At the LDA level, Al4P2BiSb (Pmm2) (-2.4% uniaxial strain along [010]) (remark: doubtful: so small a gap may close between the k-points) shows a calculated band gap of 0.0 eV.
At the PBEsol level, TiMoAlC (P6̄m2) shows a calculated band gap of 0.0 eV.
At the HSE06@PBE level, CsSi (I4₁/acd) (+2.25% isotropic strain within the (100) plane) shows a calculated band gap of 1.6 eV.
At the optB88-vdW level, LiSbSe₂ (Pmmn) (remark: doubtful: the gap is so narrow that the bands may be crossed or inverted) shows a calculated band gap of 0.1 eV.